DFT results

Within r2SCAN+U, Cs<sub>2</sub>UTeI<sub>5</sub> (space group I4mm, no. 107) is found to have a hole mass (in the ab plane) of 2.3 m_e and a hole mass (along c) of 1.0 m_e.
Within r2SCAN+rVV10, Cs<sub>3</sub>TbAc<sub>2</sub>Se<sub>6</sub> (space group C2/m, no. 12) is found to have a hole mass (along a) of 0.93 m_e, a hole mass (along b) of 0.95 m_e and a hole mass (normal to the ab plane) of 3.4 m_e.
ZnC<sub>2</sub>O<sub>4</sub>N<sub>4</sub>H<sub>6</sub> (space group Pc, no. 7) was studied in r2SCAN+rVV10, where its hole mass (along [101]) equals 1.1 m_e, its hole mass (along b) equals 3.5 m_e and its hole mass (at 20° from [10−1]) equals 20 m_e.
Within r2SCAN+rVV10, NH4HPO3F (space group P-1) is found to have a hole mass (at 3° from [01−1]) of 6.0 m_e and a hole mass (at 8° from [111]) of 49 m_e.
Within r2SCAN, natroxalate (Na<sub>2</sub>C<sub>2</sub>O<sub>4</sub>) is found to have a hole mass (at 17° from [101]) of 4.2 m_e and a hole mass (along b) of 4.4 m_e.
Within r2SCAN+rVV10, Na<sub>3</sub>Bi<sub>2</sub>NpSe<sub>6</sub> (space group C2/m, no. 12) is found to have a hole mass (at 9° from the normal to the ab plane) of 14 m_e and a hole mass (along b) of 18 m_e.
In<sub>3</sub>V<sub>2</sub>F<sub>9</sub> (space group R-3c, no. 167) was studied in r2SCAN+U, where its hole mass (in the ab plane) equals 37 m_e and its hole mass (along c) equals 42 m_e.
AlTa2O6 (space group P42/mnm) was studied in r2SCAN, where its hole mass (in the ab plane) equals 3.8 m_e and its hole mass (along c) equals 1.3 m_e.
Within r2SCAN+rVV10, NaZnAsSe<sub>3</sub> (space group P2<sub>1</sub>/m, no. 11) is found to have a hole mass (along b) of 0.33 m_e, a hole mass (at 15° from [101]) of 1.7 m_e and a hole mass (at 10° from [10−1]) of 6.3 m_e.
Within r2SCAN+rVV10, KNa<sub>2</sub>YCl<sub>6</sub> (space group R3, no. 146) is found to have a hole mass (in the ab plane) of 19 m_e and a hole mass (along c) of 26 m_e.
Within r2SCAN+rVV10, La(H<sub>2</sub>PO<sub>2</sub>)<sub>3</sub>·H<sub>2</sub>O (space group P-1, no. 2) is found to have a hole mass (at 15° from [1−10]) of 14 m_e and a hole mass (at 24° from [110]) of 35 m_e.
RbLiReBr<sub>6</sub> (space group P-31c, no. 163) was studied in r2SCAN+rVV10, where its hole mass (in the ab plane) equals 5.1 m_e and its hole mass (along c) equals 6.5 m_e.
Within r2SCAN, Ca<sub>3</sub>SiO<sub>5</sub> (space group Cm, no. 8) is found to have a hole mass (at 4° from the normal to the ab plane) of 2.2 m_e, a hole mass (along b) of 7.2 m_e and a hole mass (at 4° from a) of 13 m_e.
Within r2SCAN, CaCuP4O12 (space group C2/c) is found to have a hole mass (along c) of 45 m_e.
Within r2SCAN+U, BaCaCo2Fe2O7 (space group P1) is found to have a hole mass (along a) of 5.2 m_e.
Within r2SCAN+U, NiNbO<sub>4</sub> (space group P2/c, no. 13) is found to have a hole mass (along b) of 2.1 m_e, a hole mass (at 8° from [10−1]) of 2.3 m_e and a hole mass (at 2° from [101]) of 3.2 m_e.
Within r2SCAN, Ca<sub>3</sub>MnN<sub>3</sub> (space group Cmcm, no. 63) is found to have a hole mass (along c) of 0.98 m_e, a hole mass (along a) of 1.2 m_e and a hole mass (along b) of 15 m_e.
Within r2SCAN+rVV10, CsTiP2S8 (space group Cc) is found to have a hole mass (along b) of 2.0 m_e, a hole mass (at 4° from [101]) of 5.6 m_e and a hole mass (at 19° from [10−1]) of 32 m_e.
LaSbS<sub>3</sub> (space group Pnma, no. 62) was studied in r2SCAN, where its hole mass (along a) equals 0.63 m_e, its hole mass (along b) equals 1.0 m_e and its hole mass (along c) equals 2.6 m_e.
Ba<sub>2</sub>NbO(PO<sub>4</sub>)<sub>2</sub>F (space group P2<sub>1</sub>, no. 4) was studied in r2SCAN, where its hole mass (at 7° from [101]) equals 5.4 m_e, its hole mass (along b) equals 8.5 m_e and its hole mass (at 6° from [10−1]) equals 16 m_e.
Within r2SCAN+rVV10, CsHgAl2Cl8 (space group R-3) is found to have a hole mass (in the ab plane) of 12 m_e and a hole mass (along c) of 31 m_e.
SrNiO3 (space group P63mc) was studied in r2SCAN+U, where its hole mass (in the ab plane) equals 1.6 m_e and its hole mass (along c) equals 2.9 m_e.
Within r2SCAN, Bi<sub>7</sub>Nb<sub>3</sub>O<sub>18</sub> (space group P1, no. 1) is found to have a hole mass (along a) of 2.8 m_e and a hole mass (at 25° from [011]) of 44 m_e.
AcAgO<sub>2</sub> (space group P6<sub>3</sub>/mmc, no. 194) was studied in r2SCAN, where its hole mass (in the ab plane) equals 3.1 m_e and its hole mass (along c) equals 1.1 m_e.